With HSE06+D3, we obtain for monoclinic TiPt2S2Se4 (Cm) a mean distance from the Ti site to its 6 nearest neighbours of 2.491 Å.
Calculations on monoclinic HfTiS2Se2 (P2/m) with r2SCAN+D3(BJ) yield a mean distance from the Ti site to its 6 nearest neighbours of 2.524 Å.